DFT results

orthorhombic Y3Cu4Ge4 [Immm, no. 71] by r²SCAN -> interband ε2 (3 eV) 17, interband ε2 (5 eV) 9.4